DFT results

* antimony telluride (Sb2Te3), struck Te lattice atom, tetradymite structure, bonded to 3 Sb, 140-atom cell at 0 K, at r2SCAN+rVV10's lattice, kicked along [0.93 -1 0.07 -0.01], 36° from pointing at a bonded neighbour, on a line that passes 1.8 Å from the Sb atom 2.4 Å ahead, one trajectory after a recoil of 8.29 eV: r2SCAN molecular dynamics distance of the primary knock-on atom (PKA) from its initial position at 8.04 fs 0.28 Å, distance of the primary knock-on atom (PKA) from its initial position at 11.25 fs 0.40 Å, distance of the primary knock-on atom (PKA) from its initial position at 17.79 fs 0.62 Å, distance of the primary knock-on atom (PKA) from its initial position at 24.63 fs 0.84 Å, distance of the primary knock-on atom (PKA) from its initial position at 36.03 fs 1.17 Å, distance of the primary knock-on atom (PKA) from its initial position at 54.51 fs 1.58 Å